Formula & System & Theory & Remark & Result \\
\hline
gaseous Nb(OEt)2⁺ & triplet, cation of: diethoxoniobium & B2GP-PLYP-D3(BJ)//ωB97X-D3(BJ) & the singlet is spin-contaminated, so the true gap is probably about twice this & S–T gap E$_{singlet}$ − E$_{triplet}$ (without ZPVE) 0.36 eV \\
gaseous V(NH2)2⁺ & triplet, cation of: diamidovanadium & B2GP-PLYP-D3(BJ)//ωB97X-D3(BJ) & the singlet is spin-contaminated, so the true gap is probably about twice this & S–T gap E$_{singlet}$ − E$_{triplet}$ (without ZPVE) 0.52 eV \\
gaseous Mo(O)Et⁻ & triplet, anion of: ethyloxomolybdenum & r²SCAN-D4//ωB97X-D3(BJ) & the singlet is spin-contaminated, so the true gap is probably about twice this; a ground state's spin is unsure & S–T gap E$_{singlet}$ − E$_{triplet}$ (without ZPVE) 0.11 eV \\
gaseous TiCl(OMe) & name: chloro(methoxo)titanium & PBE0-D3(BJ)//ωB97X-D3(BJ) & the singlet is spin-contaminated, so the true gap is probably about twice this & S–T gap E$_{singlet}$ − E$_{triplet}$ (without ZPVE) 0.51 eV \\
gaseous Ru(NMe2)2 & name: bis(dimethylamido)ruthenium & PBE0-D3(BJ)//ωB97X-D3(BJ) & the singlet is spin-contaminated, so the true gap is probably about twice this & S–T gap E$_{singlet}$ − E$_{triplet}$ (without ZPVE) 0.24 eV \\
gaseous PdO & name: palladium monoxide & ωB97M-V//ωB97X-D3(BJ) & the singlet is spin-contaminated, so the true gap is probably about twice this & S–T gap E$_{singlet}$ − E$_{triplet}$ (without ZPVE) 0.20 eV \\
gaseous Mo(MeCp)(CO)⁻ & triplet, anion of: carbonyl(methylcyclopentadienyl)molybdenum & r²SCAN-D4//ωB97X-D3(BJ) & the singlet is spin-contaminated, so the true gap may differ much; a ground state's spin is unsure & S–T gap E$_{singlet}$ − E$_{triplet}$ (without ZPVE) 0.02 eV \\
gaseous ZrMe⁺ & triplet, cation of: methylzirconium & ωB97M-V//ωB97X-D3(BJ) & the singlet is spin-contaminated, so the true gap is probably about twice this & S–T gap E$_{singlet}$ − E$_{triplet}$ (without ZPVE) 0.17 eV \\
gaseous IrCl2Br & name: bromodichloroiridium & ωB97M-V//ωB97X-D3(BJ) & - & S–T gap E$_{singlet}$ − E$_{triplet}$ (without ZPVE) 0.27 eV; quintet–triplet electronic energy gap (E$_{Q}$ − E$_{T}$) 0.43 eV \\
gaseous MoO2 & name: molybdenum dioxide & PBE0-D3(BJ)//ωB97X-D3(BJ) & the singlet is spin-contaminated, so the true gap is probably about twice this & S–T gap E$_{singlet}$ − E$_{triplet}$ (without ZPVE) 0.26 eV \\
gaseous Mo(iPrCp)H & name: hydrido(isopropylcyclopentadienyl)molybdenum & ωB97M-V//ωB97X-D3(BJ) & the singlet is spin-contaminated, so the true gap is probably about twice this; a ground state's spin is unsure & S–T gap E$_{singlet}$ − E$_{triplet}$ (without ZPVE) 0.21 eV \\
gaseous IrF3(NH2)⁺ & triplet, cation of: amidotrifluoroiridium & B2GP-PLYP-D3(BJ)//ωB97X-D3(BJ) & a ground state's spin is unsure & S–T gap E$_{singlet}$ − E$_{triplet}$ (without ZPVE) -0.25 eV \\
gaseous ScBr & name: scandium monobromide & PBE0-D3(BJ)//ωB97X-D3(BJ) & the singlet is spin-contaminated, so the true gap may differ much; a ground state's spin is unsure & S–T gap E$_{singlet}$ − E$_{triplet}$ (without ZPVE) 0.10 eV \\
gaseous MoCpMe2⁻ & triplet, anion of: (cyclopentadienyl)dimethylmolybdenum & B2GP-PLYP-D3(BJ)//ωB97X-D3(BJ) & the singlet is spin-contaminated, so the true gap may differ much; a ground state's spin is unsure & S–T gap E$_{singlet}$ − E$_{triplet}$ (without ZPVE) 0.18 eV \\
gaseous MoSF⁺ & triplet, cation of: fluorosulfidomolybdenum & B2GP-PLYP-D3(BJ)//ωB97X-D3(BJ) & the singlet is spin-contaminated, so the true gap is probably about twice this; spin-contaminated & S–T gap E$_{singlet}$ − E$_{triplet}$ (without ZPVE) 0.07 eV \\
gaseous BH2⁻ & triplet, anion of: boron dihydride & PBE0-D3(BJ)//ωB97X-D3(BJ) & a ground state's spin is unsure & S–T gap E$_{singlet}$ − E$_{triplet}$ (without ZPVE) 0.16 eV \\